Compound & Functional & Remark & Result \\
\hline
Si$_{0.533}$N$_{0.467}$:H glass (25 at.% H, ρ = 2.355 g/cm³) & r2SCAN+rVV10 & a learned potential made the glass; this method failed its lab check; its conductivities tend to be low & Allen–Feldman thermal conductivity κ$_{AF}$ at T = 600 K 1.06 W m-1 K-1 \\
Si-Zr-O-N glass (cation ratio Si:Zr = 90:10, N/(N+O) = 0.42) & r2SCAN+rVV10 & a learned potential made the glass; this method failed its lab check; its conductivities tend to be low & Allen–Feldman thermal conductivity κ$_{AF}$ at T = 100 K 0.423 W m-1 K-1; Allen–Feldman thermal conductivity κ$_{AF}$ at T = 150 K 0.640 W m-1 K-1; Allen–Feldman thermal conductivity κ$_{AF}$ at T = 200 K 0.801 W m-1 K-1; Allen–Feldman thermal conductivity κ$_{AF}$ at T = 250 K 0.921 W m-1 K-1; Allen–Feldman thermal conductivity κ$_{AF}$ at T = 400 K 1.14 W m-1 K-1; Allen–Feldman thermal conductivity κ$_{AF}$ at T = 500 K 1.22 W m-1 K-1 \\
B$_{0.368}$C$_{0.632}$:H glass (32 at.% H, ρ = 2.374 g/cm³) & r2SCAN+rVV10 & a learned potential made the glass; the glass is under strong stress; this method failed its lab check; its conductivities tend to be low & Allen–Feldman thermal conductivity κ$_{AF}$ at T = 600 K 2.26 W m-1 K-1 \\
Ge–Te–Se glass (14 at.% Ge, 73 at.% Te and 13 at.% Se) & r2SCAN+rVV10 & a learned potential made the glass; this method failed its lab check; its conductivities tend to be low & Allen–Feldman thermal conductivity κ$_{AF}$ at T = 100 K 0.124 W m-1 K-1; Allen–Feldman thermal conductivity κ$_{AF}$ at T = 150 K 0.128 W m-1 K-1; Allen–Feldman thermal conductivity κ$_{AF}$ at T = 200 K 0.129 W m-1 K-1; Allen–Feldman thermal conductivity κ$_{AF}$ at T = 250 K 0.130 W m-1 K-1; Allen–Feldman thermal conductivity κ$_{AF}$ at T = 400 K 0.131 W m-1 K-1; Allen–Feldman thermal conductivity κ$_{AF}$ at T = 500 K 0.131 W m-1 K-1 \\
amorphous Si68Ba16Al10P6 oxide & r2SCAN+rVV10 & a learned potential made the glass; this method failed its lab check; its conductivities tend to be low & Allen–Feldman thermal conductivity κ$_{AF}$ at T = 100 K 0.372 W m-1 K-1; Allen–Feldman thermal conductivity κ$_{AF}$ at T = 150 K 0.506 W m-1 K-1; Allen–Feldman thermal conductivity κ$_{AF}$ at T = 200 K 0.601 W m-1 K-1; Allen–Feldman thermal conductivity κ$_{AF}$ at T = 250 K 0.670 W m-1 K-1; Allen–Feldman thermal conductivity κ$_{AF}$ at T = 400 K 0.796 W m-1 K-1; Allen–Feldman thermal conductivity κ$_{AF}$ at T = 500 K 0.842 W m-1 K-1 \\
amorphous As29In17Se54 & r2SCAN+rVV10 & a learned potential made the glass; this method failed its lab check; its conductivities tend to be low & Allen–Feldman thermal conductivity κ$_{AF}$ at T = 100 K 0.148 W m-1 K-1; Allen–Feldman thermal conductivity κ$_{AF}$ at T = 150 K 0.158 W m-1 K-1; Allen–Feldman thermal conductivity κ$_{AF}$ at T = 200 K 0.162 W m-1 K-1; Allen–Feldman thermal conductivity κ$_{AF}$ at T = 250 K 0.165 W m-1 K-1; Allen–Feldman thermal conductivity κ$_{AF}$ at T = 400 K 0.167 W m-1 K-1; Allen–Feldman thermal conductivity κ$_{AF}$ at T = 500 K 0.168 W m-1 K-1 \\
SiBLiO$_x$ glass (Si:B:Li = 54:40:6) & r2SCAN+rVV10 & a learned potential made the glass; this method failed its lab check; its conductivities tend to be low & Allen–Feldman thermal conductivity κ$_{AF}$ at T = 100 K 0.401 W m-1 K-1; Allen–Feldman thermal conductivity κ$_{AF}$ at T = 150 K 0.553 W m-1 K-1; Allen–Feldman thermal conductivity κ$_{AF}$ at T = 200 K 0.664 W m-1 K-1; Allen–Feldman thermal conductivity κ$_{AF}$ at T = 250 K 0.747 W m-1 K-1; Allen–Feldman thermal conductivity κ$_{AF}$ at T = 400 K 0.903 W m-1 K-1; Allen–Feldman thermal conductivity κ$_{AF}$ at T = 500 K 0.964 W m-1 K-1 \\
ZrNbO$_x$ glass (Zr:Nb = 60:40) & r2SCAN+rVV10 & a learned potential made the glass; this method failed its lab check; its conductivities tend to be low & Allen–Feldman thermal conductivity κ$_{AF}$ at T = 600 K 1.13 W m-1 K-1 \\
Ga–Se glass (28 at.% Ga and 72 at.% Se) & r2SCAN+rVV10 & a learned potential made the glass; this method failed its lab check; its conductivities tend to be low & Allen–Feldman thermal conductivity κ$_{AF}$ at T = 100 K 0.152 W m-1 K-1; Allen–Feldman thermal conductivity κ$_{AF}$ at T = 150 K 0.163 W m-1 K-1; Allen–Feldman thermal conductivity κ$_{AF}$ at T = 200 K 0.168 W m-1 K-1; Allen–Feldman thermal conductivity κ$_{AF}$ at T = 250 K 0.170 W m-1 K-1; Allen–Feldman thermal conductivity κ$_{AF}$ at T = 400 K 0.173 W m-1 K-1; Allen–Feldman thermal conductivity κ$_{AF}$ at T = 500 K 0.173 W m-1 K-1 \\
amorphous Ge31As19Se50 & r2SCAN+rVV10 & a learned potential made the glass; this method failed its lab check; its conductivities tend to be low & Allen–Feldman thermal conductivity κ$_{AF}$ at T = 100 K 0.153 W m-1 K-1; Allen–Feldman thermal conductivity κ$_{AF}$ at T = 150 K 0.164 W m-1 K-1; Allen–Feldman thermal conductivity κ$_{AF}$ at T = 200 K 0.168 W m-1 K-1; Allen–Feldman thermal conductivity κ$_{AF}$ at T = 250 K 0.171 W m-1 K-1; Allen–Feldman thermal conductivity κ$_{AF}$ at T = 400 K 0.174 W m-1 K-1; Allen–Feldman thermal conductivity κ$_{AF}$ at T = 500 K 0.174 W m-1 K-1 \\
BCN glass (atomic ratio B:C:N = 60:10:30, ρ = 2.279 g/cm³) & r2SCAN+rVV10 & a learned potential made the glass; this method failed its lab check; its conductivities tend to be low & Allen–Feldman thermal conductivity κ$_{AF}$ at T = 600 K 2.26 W m-1 K-1 \\
Ge–As–S glass (40 at.% Ge, 25 at.% As and 35 at.% S) & r2SCAN+rVV10 & a learned potential made the glass; this method failed its lab check; its conductivities tend to be low & Allen–Feldman thermal conductivity κ$_{AF}$ at T = 100 K 0.206 W m-1 K-1; Allen–Feldman thermal conductivity κ$_{AF}$ at T = 150 K 0.227 W m-1 K-1; Allen–Feldman thermal conductivity κ$_{AF}$ at T = 200 K 0.236 W m-1 K-1; Allen–Feldman thermal conductivity κ$_{AF}$ at T = 250 K 0.240 W m-1 K-1; Allen–Feldman thermal conductivity κ$_{AF}$ at T = 400 K 0.246 W m-1 K-1; Allen–Feldman thermal conductivity κ$_{AF}$ at T = 500 K 0.248 W m-1 K-1 \\
Ge–Sb–Te–Se glass (9 at.% Ge, 17 at.% Sb, 10 at.% Te and 64 at.% Se) & r2SCAN+rVV10 & a learned potential made the glass; this method failed its lab check; its conductivities tend to be low & Allen–Feldman thermal conductivity κ$_{AF}$ at T = 600 K 0.149 W m-1 K-1 \\
amorphous In2Ga2ZnO7 & r2SCAN+rVV10 & a learned potential made the glass; this method failed its lab check; its conductivities tend to be low & Allen–Feldman thermal conductivity κ$_{AF}$ at T = 100 K 0.452 W m-1 K-1; Allen–Feldman thermal conductivity κ$_{AF}$ at T = 150 K 0.590 W m-1 K-1; Allen–Feldman thermal conductivity κ$_{AF}$ at T = 200 K 0.682 W m-1 K-1; Allen–Feldman thermal conductivity κ$_{AF}$ at T = 250 K 0.745 W m-1 K-1; Allen–Feldman thermal conductivity κ$_{AF}$ at T = 400 K 0.842 W m-1 K-1; Allen–Feldman thermal conductivity κ$_{AF}$ at T = 500 K 0.871 W m-1 K-1 \\
Ge–Si–Te glass (20 at.% Ge, 22 at.% Si and 58 at.% Te) & r2SCAN+rVV10 & a learned potential made the glass; this method failed its lab check; its conductivities tend to be low & Allen–Feldman thermal conductivity κ$_{AF}$ at T = 600 K 0.131 W m-1 K-1 \\
zinc gallium aluminum oxide glass (Ga/(Zn+Ga+Al) = 0.12, Al/(Zn+Ga+Al) = 0.1) & r2SCAN+rVV10 & a learned potential made the glass; this method failed its lab check; its conductivities tend to be low & Allen–Feldman thermal conductivity κ$_{AF}$ at T = 600 K 0.840 W m-1 K-1 \\
an amorphous solid of 12.1% Na2O, 13.5% K2O, 15.9% BaO, 4.3% Al2O3, 54.2% P2O5 by moles & r2SCAN+rVV10 & a learned potential made the glass; this method failed its lab check; its conductivities tend to be low & Allen–Feldman thermal conductivity κ$_{AF}$ at T = 600 K 0.512 W m-1 K-1 \\
amorphous Zn63Sn26In11 oxide & r2SCAN+rVV10 & a learned potential made the glass; this method failed its lab check; its conductivities tend to be low & Allen–Feldman thermal conductivity κ$_{AF}$ at T = 600 K 0.890 W m-1 K-1 \\
amorphous Si26As14Ge12Te48 & r2SCAN+rVV10 & a learned potential made the glass; this method failed its lab check; its conductivities tend to be low & Allen–Feldman thermal conductivity κ$_{AF}$ at T = 100 K 0.120 W m-1 K-1; Allen–Feldman thermal conductivity κ$_{AF}$ at T = 150 K 0.126 W m-1 K-1; Allen–Feldman thermal conductivity κ$_{AF}$ at T = 200 K 0.129 W m-1 K-1; Allen–Feldman thermal conductivity κ$_{AF}$ at T = 250 K 0.130 W m-1 K-1; Allen–Feldman thermal conductivity κ$_{AF}$ at T = 400 K 0.132 W m-1 K-1; Allen–Feldman thermal conductivity κ$_{AF}$ at T = 500 K 0.133 W m-1 K-1 \\
amorphous Sn63Ga27W10 oxide & r2SCAN+rVV10 & a learned potential made the glass; this method failed its lab check; its conductivities tend to be low & Allen–Feldman thermal conductivity κ$_{AF}$ at T = 600 K 0.888 W m-1 K-1 \\
Si-Zr-O-N glass (cation ratio Si:Zr = 86:14, N/(N+O) = 0.56) & r2SCAN+rVV10 & a learned potential made the glass; this method failed its lab check; its conductivities tend to be low & Allen–Feldman thermal conductivity κ$_{AF}$ at T = 600 K 1.27 W m-1 K-1 \\
YSiBAlO$_x$ glass (Y:Si:B:Al = 35:30:27:8) & r2SCAN+rVV10 & a learned potential made the glass; this method failed its lab check; its conductivities tend to be low & Allen–Feldman thermal conductivity κ$_{AF}$ at T = 100 K 0.407 W m-1 K-1; Allen–Feldman thermal conductivity κ$_{AF}$ at T = 150 K 0.545 W m-1 K-1; Allen–Feldman thermal conductivity κ$_{AF}$ at T = 200 K 0.636 W m-1 K-1; Allen–Feldman thermal conductivity κ$_{AF}$ at T = 250 K 0.699 W m-1 K-1; Allen–Feldman thermal conductivity κ$_{AF}$ at T = 400 K 0.804 W m-1 K-1; Allen–Feldman thermal conductivity κ$_{AF}$ at T = 500 K 0.842 W m-1 K-1 \\
amorphous Hf57Al43 oxynitride with 21% N & r2SCAN+rVV10 & a learned potential made the glass; this method failed its lab check; its conductivities tend to be low & Allen–Feldman thermal conductivity κ$_{AF}$ at T = 600 K 1.02 W m-1 K-1 \\
Si$_{0.922}$N$_{0.078}$:H glass (10 at.% H, ρ = 2.344 g/cm³) & r2SCAN+rVV10 & a learned potential made the glass; this method failed its lab check; its conductivities tend to be low & Allen–Feldman thermal conductivity κ$_{AF}$ at T = 100 K 0.413 W m-1 K-1; Allen–Feldman thermal conductivity κ$_{AF}$ at T = 150 K 0.544 W m-1 K-1; Allen–Feldman thermal conductivity κ$_{AF}$ at T = 200 K 0.620 W m-1 K-1; Allen–Feldman thermal conductivity κ$_{AF}$ at T = 250 K 0.665 W m-1 K-1; Allen–Feldman thermal conductivity κ$_{AF}$ at T = 400 K 0.725 W m-1 K-1; Allen–Feldman thermal conductivity κ$_{AF}$ at T = 500 K 0.742 W m-1 K-1 \\